tetragonal (P4mm) PbTiO₃(001) sandwiched between short-circuited Au(001) electrodes, N = 17 cation planes, TiO₂-ended film, epitaxially strained fcc Au electrodes, abrupt interfaces, one polar domain by r2SCAN+rVV10 (remark: not checked against measurements; the electrode is strained by up to 5.7%; a band edge is near the Fermi level in r2SCAN+rVV10, so carriers may spill into the film) => P⊥(mid-film)/P⊥(bulk) 82 %
monoclinic HfO₂ (P2₁/c), complex of a Sn dopant on a Hf site and a Si dopant on a Hf site, minimum-energy configuration at every charge state by r2SCAN (remark: not checked against measurements) => relaxation volume for q = +1, EF at the VBM 3.4 Å3, relaxation volume (charge state +1, electron reservoir at the CBM) 4.3 Å3
alpha-Al2O3 (R-3c), Mg on Al's site next to interstitial Cu, charge -1, spin 1/2, about C3 symmetry, nucleus: O with 3 Al at 1.79 to 1.85 Å and 1 Mg at 2.20 Å, 1.79 Å from the atom with the most spin, mean of 3 alike by r2SCAN on HSE06 geometries (remark: this charge is never the stable one; in a test radical the isotropic part was over 25% off the all-electron value) => Fermi contact hyperfine coupling a_iso of ¹⁷O -29.4 MHz, ¹⁷O anisotropic hfi parameter (A∥ − a)/2 -2.40 MHz
zinc telluride ZnTe, Si dopant on a Zn site, q = 0, Si displaced into an interstitial–vacancy-like geometry, n_def = 1 × 10²⁰ cm⁻³ by PBEsol (partly with r2SCAN force constants) + T-matrix and Boltzmann transport (remark: the same calculation in r2SCAN missed its lab check) => average inverse relaxation time for phonon-defect scattering at 0.5 THz (force-constant change ΔK only) 0.21 ns⁻¹, average inverse relaxation time for phonon-defect scattering at 1 THz (force-constant change ΔK only) 8.9 ns⁻¹, average inverse relaxation time for phonon-defect scattering at 1.5 THz (force-constant change ΔK only) 58 ns⁻¹, average inverse relaxation time for phonon-defect scattering at 2 THz (force-constant change ΔK only) 65 ns⁻¹
gas-phase oxidative addition Mo(EtCp)2 + NH3 → MoH(EtCp)2(NH2) by ωB97X-D3(BJ) => Hirshfeld charge of Mo in the first reactant 0.36 e, N–H bond length (reacting bond, second reactant) 1.01 Å, MBO of the reacting N–H bond in reactant 2 1.00, N Hirshfeld charge (reactant 2) -0.33 e
HfB2 (P6/mmm), Ni on B's site, rich limits set by the pure elements or spontaneous vacancies, ignoring other compounds by PBEsol on r2SCAN geometries (remark: not checked against measurements; may not be converged with the cell's size) => solution energy of Ni under Hf-rich conditions, relative to bulk Ni 0.31 eV, solution energy of Ni under B-rich conditions, relative to bulk Ni 1.92 eV
second saddle point along the reaction coordinate for Si–O cleavage by HF₂⁻ in water (SiO₂ modeled as a SiF₃-OSi(OH)₃ cluster), 6 further explicit waters, etchant at 1 mol/L, associative path; at this point: Si-F forms and H transfer by ωB97M-V/SMD//B3LYP-D4 => Wiberg bond index of the Si–O bond to the leaving group 0.64, intrinsic atomic orbital (IAO) charge on the Si center 2.03 e, intrinsic atomic orbital (IAO) charge of the departing oxygen -1.03 e, bond order (Wiberg) of the nascent Si–F bond 0.09
tetragonal (P42/nmc) HfO2 with Sc on 6.25% of the cation sites and P on 6.25% of the cation sites, stress-free, one quasi-random Hf28Sc2P2O64 cell by r2SCAN+rVV10 (remark: the tetragonal cell is distorted, and is tetragonal only on average) => mass density 9.710 g/cm^3